Relaxed structures from a DFT study of atomic O adsorbed on Al/Co-terminated CoAl(110) precovered with 3.3 Al(CH3) per nm²

They can include metastable forms and reference structures, such as a clean host or a free molecule. Learned potentials proposed many of the starting structures, and made any amorphous part.

A slab (Al35C3Co32H9O), relaxed in rev-vdW-DF2 with the first 32 atoms held:
80
Lattice="9.8332 0 0 -3.2777 9.2708 0 0 0 22.5" pbc="T T F"
Al 0 0 6
Co 2.458 0 6
Al 4.917 0 6
Co 7.375 0 6
Co -0.819 2.318 6
Al 1.639 2.318 6
Co 4.097 2.318 6
Al 6.555 2.318 6
Al -1.639 4.635 6
Co 0.819 4.635 6
Al 3.278 4.635 6
Co 5.736 4.635 6
Co -2.458 6.953 6
Al 0 6.953 6
Co 2.458 6.953 6
Al 4.917 6.953 6
Co 0.819 1.159 8.007
Al 3.278 1.159 8.007
Co 5.736 1.159 8.007
Al 8.194 1.159 8.007
Al 0 3.477 8.007
Co 2.458 3.477 8.007
Al 4.917 3.477 8.007
Co 7.375 3.477 8.007
Co -0.819 5.794 8.007
Al 1.639 5.794 8.007
Co 4.097 5.794 8.007
Al 6.555 5.794 8.007
Al -1.639 8.112 8.007
Co 0.819 8.112 8.007
Al 3.278 8.112 8.007
Co 5.736 8.112 8.007
Co 2.463 0.001 10.024
Co -0.806 2.314 10.007
Al 1.633 2.308 10.027
Co 4.089 2.323 9.987
Al 6.553 2.332 10.004
Co 0.824 4.63 10.01
Co 5.737 4.642 10.004
Al 8.186 4.64 10.003
Al 3.268 4.653 10.018
Al 0.005 6.939 10.012
Co 2.454 6.961 10.011
Al 4.907 6.954 10.01
Co 7.365 6.955 9.99
Al -3.269 9.268 10.026
Al 1.648 9.269 10.018
Co 4.094 9.264 10.007
Co 5.772 1.203 11.947
Co -0.837 5.759 11.912
Co 4.166 5.786 11.926
Co 0.813 8.115 11.946
Al 8.205 1.164 12.002
Co 2.422 3.454 11.965
Co 7.341 3.484 11.985
Al -1.605 8.062 12.039
Co 5.748 8.098 11.97
Co 0.842 1.144 12.127
Al 3.351 1.147 12.065
Al -0.068 3.486 12.099
Al 4.85 3.491 12.072
Al 1.639 5.717 12.224
Al 6.58 5.795 12.204
Al 3.345 8.181 12.291
O 2.061 7.219 13.161
Al 6.527 2.296 13.886
Al 1.768 2.448 13.945
Al 6.465 9.093 13.932
C 6.535 2.31 15.848
C 1.903 2.605 15.897
C 6.34 8.947 15.886
H 5.622 2.8 16.224
H 7.4 2.862 16.247
H 2.587 3.426 16.161
H 5.6 8.179 16.159
H 6.555 1.287 16.256
H 0.922 2.825 16.348
H -2.523 8.65 16.316
H 9.322 0.625 16.358
H 2.281 1.679 16.357

A slab (Al35C3Co32H9O), relaxed in rev-vdW-DF2 with the first 32 atoms held:
80
Lattice="9.8332 0 0 -3.2777 9.2708 0 0 0 22.5" pbc="T T F"
Al 0 0 6
Co 2.458 0 6
Al 4.917 0 6
Co 7.375 0 6
Co -0.819 2.318 6
Al 1.639 2.318 6
Co 4.097 2.318 6
Al 6.555 2.318 6
Al -1.639 4.635 6
Co 0.819 4.635 6
Al 3.278 4.635 6
Co 5.736 4.635 6
Co -2.458 6.953 6
Al 0 6.953 6
Co 2.458 6.953 6
Al 4.917 6.953 6
Co 0.819 1.159 8.007
Al 3.278 1.159 8.007
Co 5.736 1.159 8.007
Al 8.194 1.159 8.007
Al 0 3.477 8.007
Co 2.458 3.477 8.007
Al 4.917 3.477 8.007
Co 7.375 3.477 8.007
Co -0.819 5.794 8.007
Al 1.639 5.794 8.007
Co 4.097 5.794 8.007
Al 6.555 5.794 8.007
Al -1.639 8.112 8.007
Co 0.819 8.112 8.007
Al 3.278 8.112 8.007
Co 5.736 8.112 8.007
Al 4.902 0.012 10.006
Co 7.372 0.01 9.995
Al 9.828 0.006 9.99
Co -0.812 2.331 10.036
Al 1.634 2.304 10.021
Co 4.097 2.332 9.999
Al 6.574 2.329 10.043
Al -1.636 4.635 9.99
Co 0.817 4.619 10.023
Co 5.72 4.631 10.006
Al 3.28 4.654 10.011
Al -0.022 6.941 10.041
Co 2.449 6.949 10.003
Co -2.455 6.964 9.996
Al 4.905 6.96 10.018
Co -0.822 9.26 10.003
Co 0.768 1.068 11.937
Co 2.51 3.543 11.948
Co 5.706 1.134 11.975
Co 7.406 3.617 12.019
Co -0.947 5.725 12.02
Al 6.487 5.847 11.984
Al 3.263 8.122 11.998
Co 5.732 8.135 11.977
Co 0.806 8.169 11.984
Al 3.206 1.222 12.067
Al 4.971 3.432 12.088
Co 4.076 5.799 12.124
Al 1.567 5.859 12.06
Al 8.149 1.151 12.165
Al 0.196 3.338 12.248
Al -1.637 8.079 12.181
O -1.029 4.215 13.185
Al 4.904 0.032 13.901
Al 3.147 4.498 13.94
Al 4.997 7.112 13.934
C 4.896 0.033 15.863
C 3.01 4.328 15.89
C 5.115 7.293 15.884
H 5.558 8.266 16.147
H 4.161 0.764 16.237
H 2.492 3.392 16.151
H 5.88 0.314 16.268
H 2.432 5.162 16.319
H 5.761 6.503 16.302
H 1.343 8.317 16.267
H 3.999 4.324 16.375
H 4.133 7.214 16.374

A slab (Al35C3Co32H9), relaxed in rev-vdW-DF2 with the first 32 atoms held:
79
Lattice="9.8332 0 0 -3.2777 9.2708 0 0 0 22.5" pbc="T T F"
Al 0 0 6
Co 2.458 0 6
Al 4.917 0 6
Co 7.375 0 6
Co -0.819 2.318 6
Al 1.639 2.318 6
Co 4.097 2.318 6
Al 6.555 2.318 6
Al -1.639 4.635 6
Co 0.819 4.635 6
Al 3.278 4.635 6
Co 5.736 4.635 6
Co -2.458 6.953 6
Al 0 6.953 6
Co 2.458 6.953 6
Al 4.917 6.953 6
Co 0.819 1.159 8.007
Al 3.278 1.159 8.007
Co 5.736 1.159 8.007
Al 8.194 1.159 8.007
Al 0 3.477 8.007
Co 2.458 3.477 8.007
Al 4.917 3.477 8.007
Co 7.375 3.477 8.007
Co -0.819 5.794 8.007
Al 1.639 5.794 8.007
Co 4.097 5.794 8.007
Al 6.555 5.794 8.007
Al -1.639 8.112 8.007
Co 0.819 8.112 8.007
Al 3.278 8.112 8.007
Co 5.736 8.112 8.007
Co 2.454 0.008 10.01
Co -0.81 2.316 10.004
Al 1.633 2.308 10.031
Co 4.088 2.318 9.994
Al 6.546 2.326 10.015
Co 0.822 4.622 9.997
Al 3.272 4.649 10.021
Co 5.735 4.64 10.004
Al 8.187 4.645 10.016
Al 0.01 6.943 10.014
Al 4.913 6.948 10.016
Co 2.464 6.956 10.006
Co 7.369 6.956 9.996
Al -3.265 9.27 10.029
Al 1.648 9.263 10.015
Co 4.103 9.267 9.993
Co -0.819 5.787 11.938
Co 0.859 8.088 11.943
Co 5.753 1.178 11.973
Al 8.197 1.159 12
Co 2.417 3.455 11.971
Co 7.332 3.479 11.989
Co 4.093 5.832 11.956
Co 5.756 8.104 11.973
Co 0.841 1.149 12.128
Al 3.348 1.129 12.084
Al -0.07 3.498 12.09
Al 4.839 3.51 12.07
Al -1.581 8.073 12.06
Al 1.639 5.768 12.158
Al 6.559 5.798 12.186
Al 3.307 8.151 12.195
Al 6.527 2.305 13.891
Al 1.747 2.454 13.947
Al 6.463 9.11 13.934
C 6.518 2.302 15.853
C 1.885 2.624 15.898
C 6.336 8.948 15.887
H 5.596 2.779 16.225
H 2.547 3.465 16.156
H 5.627 8.149 16.153
H 6.548 1.276 16.251
H 7.373 2.861 16.264
H -2.518 8.692 16.322
H 9.274 0.611 16.36
H 2.291 1.711 16.359
H 0.9 2.817 16.354
